Computed values

Crystal, Symmetry, Theory, Remark, "Undoped conductivity over relaxation time (best conducting, 900 K) [×10¹⁸ per Ω m s]", "Undoped conductivity over relaxation time (second, 900 K) [×10¹⁸ per Ω m s]", "Undoped conductivity over relaxation time (third, 900 K) [×10¹⁸ per Ω m s]"
InSb3S6, P21/m, r²SCAN + spin-orbit coupling, "The undoped crystal's own electrons and holes change the coefficient by 10 μV/K or more up to 10¹⁸ per cm³ at 900 K, and the second set's often at heavier doping and lower temperature too. Those values hang on the gap, and on giving electrons and holes the same relaxation time. r2SCAN usually makes a gap too narrow. HSE06 gives these bands a gap of 1.72 eV", 0.010, 0.0011, 0.00059